Calculated properties

We ran r2SCAN+D4 on (PCl3)(POCl3) in P-1, triclinic and found that its computed energy band gap is 4.0 eV.
When AgTaF6 in P42/mcm, tetragonal is calculated with HSE06, the computed energy band gap is 5.5 eV.
We ran PBE on Ta4WGe3B in Cmcm, orthorhombic and found that its computed energy band gap is 0.0 eV.
We ran r2SCAN+rVV10 on Tl2Ag3ScSe4 in P42/nnm and found that its computed energy band gap is 1.1 eV.
When NaCuSe in P4/nmm, tetragonal is calculated with an optimally tuned hybrid with spin-orbit coupling, the computed energy band gap is 1.5 eV.
When Fe2OCl4 in Cm, monoclinic is calculated with r2SCAN+U+rVV10, the computed energy band gap is 2.3 eV.
When LiBi3O4I2 in Cmcm, orthorhombic is calculated with r2SCAN+rVV10, the computed energy band gap is 2.3 eV.
When Mn3O2F2 in C2/m, monoclinic is calculated with HSE06, the computed energy band gap is 1.5 eV.
We ran r²SCAN on Zr6TiFe14Co8 in Fm-3m, cubic and found that its computed energy band gap is 0.0 eV.
We ran r2SCAN+rVV10 on K2Co2Te2Cl in Cmmm, orthorhombic and found that its computed energy band gap is 0.7 eV.
We ran GW (G0W0@HSE06) on K3SeS2 in P-62m, hexagonal (start: HSE06) and found that its computed energy band gap is 3.6 eV.
When Mn4Rh3Te4 in I-42m is calculated with r2SCAN+rVV10, the computed energy band gap is 0.0 eV.
We ran PBE on UAg2Ge2 in I4/mmm, tetragonal and found that its computed energy band gap is 0.0 eV.
When Sc2W3Os in R-3m, rhombohedral is calculated with r²SCAN, the computed energy band gap is 0.0 eV.
We ran r²SCAN on Sm2CoCrO6 in P21/m, monoclinic (remark: 4f levels left out) and found that its computed energy band gap is 0.9 eV.
We ran HSE06 on Ag3AuO2 in R-3m, rhombohedral and found that its computed energy band gap is 1.6 eV.
When LaLuTa2O8 in C2 is calculated with r²SCAN, the computed energy band gap is 4.6 eV.
We ran HSE06 on NaPt2Se3 in R-3m, rhombohedral and found that its computed energy band gap is 1.3 eV.
When NaAuCO3 in P4/mcc, tetragonal is calculated with r²SCAN, the computed energy band gap is 1.5 eV.
We ran r²SCAN on double perovskite Sr2ZnWO6 in P21/c, monoclinic and found that its computed energy band gap is 3.4 eV.
We ran DD-r2SCANH with spin-orbit coupling on CaLu2O4 in Fd-3m, cubic and found that its computed energy band gap is 6.7 eV.
When LuOF in R-3m, rhombohedral is calculated with GW (G0W0@r2SCAN), the computed energy band gap is 7.2 eV.
We ran HSE06 on LaIrH6 in R-3m, rhombohedral and found that its computed energy band gap is 3.5 eV.
When Ti2BS in P63/mmc is calculated with PBE, the computed energy band gap is 0.0 eV.